formula	symmetry	case	theory	remark	W_sep(with Al) − W_sep(pure) per Al atom for rigid cleavage [eV]	maximum traction under rigid separation (estimated at the r2SCAN peak-traction opening) [GPa]	relative change in maximum cleavage stress with respect to the pristine crystal, estimated at the separation where the r²SCAN traction peaks [%]
Ru	P63/mmc	cleavage through a sheet of Al on Ru sites in the (0001) plane, 5.26 Al per nm² or 1 per 3 primitive cells of the plane, neutral cell, cut between atomic planes 2.13 Å apart	PBEsol on rescaled r2SCAN geometries	not checked against measurements	-1.17	37.2	-11.7